First-principles data

1. corundum (Al2O3), Rh_i, charge +1, spin 1, about S6 symmetry, nucleus: Rh with 6 O at 2.15 Å and 2 Al at 2.24 Å, part of the defect and with the most spin: HSE06 (remark: transition-metal guests' couplings missed their lab check; the orbital term is left out, and may be large) Fermi contact hyperfine coupling of ¹⁰³Rh 71.6 MHz, anisotropic ¹⁰³Rh hyperfine constant b (A∥ = a + 2b) 3.06 MHz